First-principles data

Within r2SCAN+rVV10, a Zn atom (in CH3Zn; bonded to C, and to 3 Ir of the surface) of reacted ZnMe2 (split into CH3Zn (on Ir) and CH3 (on Ir)) on Ir(111) surface with a 1/4 ML (2×2) oxygen overlayer in fcc hollow sites (coverage 0.98 per nm²) (remark: other products may be lower) is found to have a zinc–carbon bond length of 1.93 angstrom, a d_min(Zn_ads–Ir_surf) of 2.59 angstrom, a longest Zn–Ir bond length to the surface of 2.65 angstrom and a z coordinate relative to the highest non-hydrogen atom of the slab without adsorbate of 1.0 angstrom. Within r2SCAN+rVV10, a Zn atom (in C2H5Zn; bonded to C, and to 2 Si and 2 Ni of the surface) of reacted ZnEt2 (split into C2H5Zn (on Ni and Si) and C2H5 (on Si)) on clean NiSi(010) slab (Miller indices referred to the Pnma cell with b shortest) (coverage 0.44 per nm²) (remark: the thin slab distorts; the surface is metastable, as it has a lower form; other products may be lower) is found to have a zinc–carbon bond length of 2.06 angstrom, a d_min(Zn_ads–Si_surf) of 2.37 angstrom, a longest Zn–Si bond length to the surface of 2.60 angstrom, a d_min(Zn_ads–Ni_surf) of 2.46 angstrom, a longest Zn–Ni bond length to the surface of 2.81 angstrom and a z coordinate relative to the highest non-hydrogen atom of the slab without adsorbate of 1.1 angstrom.